DFT results

LiNbO3-type zinc metastannate; Boltzmann equation in the hybrid HSE06; HSE06 BTE fraction of phonon thermal conductivity arising from intermode tunneling at 300 K 5.52 %; ratio of maximum to minimum directional lattice thermal conductivity at 300 K from the Boltzmann transport equation with HSE06 1.13; smallest eigenvalue of the HSE06 κ_l tensor at 300 K 7.37 W m-1 K-1; mean ratio of phonon linewidth to phonon frequency at 300 K from the Boltzmann equation with HSE06 force constants 2.43 %; orientationally averaged κ_ph at T = 300 K from the BTE with HSE06 force constants 7.69 W m-1 K-1
Rb2HgSnTe4 [I-42m]; Boltzmann equation in the hybrid HSE06; HSE06 BTE fraction of phonon thermal conductivity arising from intermode tunneling at 300 K 15.41 %; ratio of maximum to minimum directional lattice thermal conductivity at 300 K from the Boltzmann transport equation with HSE06 2.88; HSE06-BTE phonon thermal conductivity at 300 K, minimised over all directions 0.31 W m-1 K-1; mean ratio of phonon linewidth to phonon frequency at 300 K from the Boltzmann equation with HSE06 force constants 5.23 %; orientation-averaged phonon thermal conductivity at 300 K calculated with the HSE06 hybrid functional 0.50 W m-1 K-1
LiNiVO4 [Imma]; Boltzmann equation in the hybrid HSE06; HSE06 BTE fraction of phonon thermal conductivity arising from intermode tunneling at 300 K 7.60 %; mean ratio of phonon linewidth to phonon frequency at 300 K from the Boltzmann equation with HSE06 force constants 3.33 %
Ba4Bi2O [I4mm]; Boltzmann equation in the hybrid HSE06; HSE06 BTE fraction of phonon thermal conductivity arising from intermode tunneling at 300 K 9.28 %; ratio of the largest to the smallest principal lattice thermal conductivity at 300 K calculated with the HSE06 hybrid functional 2.15; smallest eigenvalue of the HSE06 κ_l tensor at 300 K 0.68 W m-1 K-1; mean relative phonon linewidth at 300 K (HSE06) 3.9 %; orientationally averaged κ_ph at T = 300 K from the BTE with HSE06 force constants 1.20 W m-1 K-1